{"formula": "Ag3Ta4S8", "sg": "P63mc", "xc": "DFT-r2SCAN", "crystal density [g/cm³]": 7.48, "E_compound − E_competing phases [meV/atom]": 46, "cohesive energy per atom [eV/atom]": 5.20, "DOS at E_F [per eV per atom]": 0.24}
{"formula": "Be11Ga2Pd13", "sg": "Cmmm", "xc": "DFT-r2SCAN", "crystal density [g/cm³]": 8.85, "cohesive energy per atom [eV/atom]": 4.44, "DOS at E_F [per eV per atom]": 0.361}
{"formula": "Pt3Sn4Se4", "sg": "P1", "xc": "r²SCAN+rVV10", "crystal density [g/cm³]": 9.29, "E_compound − E_competing phases [meV/atom]": 23, "cohesive energy per atom [eV/atom]": 4.51}
{"formula": "Ge13Ru4Sm3", "sg": "Pm-3n", "xc": "DFT-r2SCAN", "crystal density [g/cm³]": 8.07, "E_compound − E_competing phases [meV/atom]": 70, "DOS at E_F [per eV per atom]": 0.36}
{"formula": "Ca2KNi2P6Ru4", "sg": "I4/mmm", "xc": "DFT-r2SCAN", "crystal density [g/cm³]": 5.44, "E_compound − E_competing phases [meV/atom]": -3, "cohesive energy per atom [eV/atom]": 4.89, "DOS at E_F [per eV per atom]": 0.38}
{"formula": "GdSc22CrTe12Se24", "sg": "Pm", "xc": "r²SCAN+rVV10", "crystal density [g/cm³]": 4.80, "E_compound − E_competing phases [meV/atom]": 50}
{"formula": "Ge2Pt", "sg": "Fm-3m", "xc": "DFT-r2SCAN", "crystal density [g/cm³]": 10.38, "E_compound − E_competing phases [meV/atom]": 67, "cohesive energy per atom [eV/atom]": 4.75, "DOS at E_F [per eV per atom]": 0.37}
{"formula": "O30PoW9", "sg": "P1", "xc": "r²SCAN+U", "crystal density [g/cm³]": 7.38, "E_compound − E_competing phases [meV/atom]": 38}
{"formula": "GeKO2Te2Ti4", "sg": "P4mm", "xc": "DFT-r2SCAN", "crystal density [g/cm³]": 4.85, "E_compound − E_competing phases [meV/atom]": 221, "cohesive energy per atom [eV/atom]": 4.87, "DOS at E_F [per eV per atom]": 0.32}
{"formula": "Ga2IrLiMg3Pt", "sg": "P-3m1", "case": "non-spin-polarized", "xc": "r²SCAN+rVV10", "crystal density [g/cm³]": 7.44, "cohesive energy per atom [eV/atom]": 3.89, "DOS at E_F [per eV per atom]": 0.374}
{"formula": "InNbO3", "sg": "Pm-3m", "xc": "DFT-r2SCAN", "crystal density [g/cm³]": 6.44, "cohesive energy per atom [eV/atom]": 5.62, "DOS at E_F [per eV per atom]": 0.29}
{"formula": "S2Ta", "sg": "P-3", "xc": "r²SCAN+rVV10", "crystal density [g/cm³]": 6.88, "E_compound − E_competing phases [meV/atom]": 13, "cohesive energy per atom [eV/atom]": 6.03, "DOS at E_F [per eV per atom]": 0.13, "observed": "S2Ta (2s, P63/mmc): density = 6.93 g/cm³ (x-ray); S2Ta (phase not stated): cohesive energy = 5.87 eV per atom"}
{"formula": "NTa", "sg": "R-3m", "xc": "DFT-r2SCAN", "crystal density [g/cm³]": 15.07, "cohesive energy per atom [eV/atom]": 7.63, "DOS at E_F [per eV per atom]": 0.129, "observed": "NTa (hexagonal, P-62m): density = 14.36 g/cm³ (theoretical density), cohesive energy = 7.8 eV per atom (atomization enthalpy at 298 K, thermochemical cycle)"}
{"formula": "In2Ni2Sn", "sg": "P-3m1", "xc": "DFT-r2SCAN", "crystal density [g/cm³]": 8.77, "E_compound − E_competing phases [meV/atom]": 46, "cohesive energy per atom [eV/atom]": 3.62, "DOS at E_F [per eV per atom]": 0.27}
{"formula": "NaCd26Se26At", "sg": "F-43m", "xc": "DFT-HSE06", "crystal density [g/cm³]": 5.43, "E_compound − E_competing phases [meV/atom]": 20}
{"formula": "β-O3PbTe", "xc": "DFT-r2SCAN", "crystal density [g/cm³]": 7.37, "E_compound − E_competing phases [meV/atom]": -10, "cohesive energy per atom [eV/atom]": 3.94, "observed": "O3PbTe (plumbotellurite): density = 7.16 g/cm³ (X-ray)"}